Calculated properties

Y2Ir3NiAl4 in P-4m2 | r²SCAN | DOS near E$_F$ (about ±0.4 eV): 0.517 states/eV per atom
intermetallic Mg$_7$CuPb$_4$ in Fd$\bar{3}$m, distant dopant pair | r²SCAN | DOS near E$_F$ (about ±0.4 eV): 0.208 states/eV per atom | binding energy E$_b$ of the defect pair (negative for attraction): 0.052 eV
TiVN (titanium vanadium nitride) in Cmmm | LAK | DOS near E$_F$ (about ±0.4 eV): 0.690 states/eV per atom
intermetallic IrRhIn$_2$ in P4/mmm, Ag incorporated on the Rh sublattice (AgRh), 1/8 substitution | TM | DOS near E$_F$ (about ±0.4 eV): 0.451 states/eV per atom
intermetallic TaAl$_2$ in Pnma, Zr incorporated on the Ta sublattice (ZrTa), 1/8 substitution | GGA-PBEsol | DOS near E$_F$ (about ±0.4 eV): 0.391 states/eV per atom
ordered Ta$_{0.5}$Nb$_{0.5}$W$_3$ in Cmmm, neutral W antisite on the Ta site (WTa), periodic cell with 32 atoms | GGA-PBEsol | DOS near E$_F$ (about ±0.4 eV): 0.407 states/eV per atom
W2B in I4/mcm, N substituting for B, 1 in 8 | r²SCAN | DOS near E$_F$ (about ±0.4 eV): 0.501 states/eV per atom
Ti$_4$SnTe$_8$ (titanium tin telluride) in I$\bar{4}$m2, neutral Ti antisite on the Te site (TiTe) (3-fold site), periodic cell with 26 atoms | HSE | DOS near E$_F$ (about ±0.4 eV): 0.144 states/eV per atom | spin polarization around the Fermi energy: 31.76 % | total spin moment per cell: 10.04 μ_B | maximum spin magnetic moment on a single atom: 1.758 μ_B
intermetallic SrZrCu$_{10}$ in Pmmm, Pd incorporated on the Cu sublattice (PdCu) (site 2 of 5), 1/20 substitution | r²SCAN+SOC | DOS near E$_F$ (about ±0.4 eV): 0.509 states/eV per atom
intermetallic Sc$_4$PdNi$_2$Cu in R$\bar{3}$m, Zn incorporated on the Pd sublattice (ZnPd), 1/4 substitution | WC | DOS near E$_F$ (about ±0.4 eV): 0.725 states/eV per atom
Cu$_2$Si (copper silicide) in P$\bar{6}$2m, neutral H at an interstitial site (H$_{\mathrm{i}}$), periodic cell with 27 atoms | HSE12s | DOS near E$_F$ (about ±0.4 eV): 0.200 states/eV per atom
Mn2FeMoO6 in R3, Cl-on-O substitution (ClO) (site 1 of 2), substituted fraction x = 1/24 | r²SCAN (remark: doubtful) | DOS near E$_F$ (about ±0.4 eV): 0.262 states/eV per atom | spin polarization around the Fermi energy: -67.90 % | maximum spin magnetic moment on a single atom: 4.154 μ_B